[r2SCAN+rVV10] tetragonal F4 Pb1 Sr1 in P4/mmm, tetragonal: V/N = 16.5 Å3/atom
[r2SCAN] CaFeSi in P4/nmm: maximum local moment m_max = 2.56 μB, saturation magnetization = 0.00 T, abs(P(E_F)) = 0.0 %
[r2SCAN] triclinic As1 Mn1 O7 V1 in P1, triclinic: magnetic moment per atom = 0.00 μ_B/atom
[r2SCAN+rVV10] cubic Ce1 Cs2 I6 Na1 in Fm-3m, cubic: calculated direct band gap = 1.12 eV
[PBE] Mo3Si4N9 in P-6m2: magnetic moment per atom = 0.00 μ_B/atom
[r2SCAN+rVV10] Te2Cl in Pnma: proportion of the positive part of the thermal expansion coefficient α at 300 K cancelled by phonons with Grüneisen parameter γ < 0, from the r2SCAN functional = 0.0 %
[PBEsol] orthorhombic As1 Fe1 Se1 in Pmn2_1, orthorhombic: theoretical density = 7.48 g/cc, electronic density of states at the Fermi level N(E_F) = 0.39 per eV per atom [observed: As1 Fe1 Se1 (arsenopyrite type, P21/c): density = 7.24 g/cm³ (298 K, X-ray density)]
[r2SCAN+rVV10] triclinic Cl1 I1 Pd1 in P-1, triclinic: V/N = 28.6 Å3/atom
[PBE0] cubic strontium hexafluorozirconate (SrZrF6) in Fm-3m, cubic: formation energy = -4.04 eV per atom
[r2SCAN] tetragonal Mg2 O12 Ru3 Ta1 in I4_1md, tetragonal: V/N = 10.9 Å3/atom
[HSE06] orthorhombic sodium aluminum tetrafluoride (NaAlF4) in Cmcm, orthorhombic: calculated bandgap energy = 9.19 eV
[r2SCAN] LiTlPdF6 in R-3: maximum local moment m_max = 1.44 μB, saturation magnetization = 0.00 T, energy gain of the FM state over the most stable alternative spin configuration = -9 meV per magnetic atom
[r2SCAN] monoclinic N2 Na1 U1 in C2/c, monoclinic: maximum local moment m_max = 0.93 μB, saturation magnetization = 0.00 T, energy gain of the FM state over the most stable alternative spin configuration = -16 meV per magnetic atom
[r2SCAN] rhombohedral H6 Li2 Mg1 V1 in R3, rhombohedral: formation energy = -0.33 eV per atom
[r2SCAN+U] tetragonal Fe2 K1 O4 in I-4, tetragonal: calculated direct band gap = 1.18 eV
[r2SCAN] YAsTe in Pnma: theoretical density = 6.34 g/cc, E_hull (compound itself excluded from the hull) = -13 meV per atom, E_coh = 4.45 eV per atom